First-principles data

According to BLYP, ZnCd4MgSe5S (Pm) has a calculated band gap of 1.15 eV.
At the PBEsol level, Ag2In2Te3Se (Fmm2) shows a calculated band gap of 0.00 eV.
At the r²SCAN level, a (10-10) thin film of InSb (indium monoantimonide) (ca. 12 Å thick, outermost antimony exchanged for bismuth) shows a calculated band gap of 0.63 eV.
According to HSE06@PBE, In2SeS (R3m) has a calculated band gap of 1.04 eV.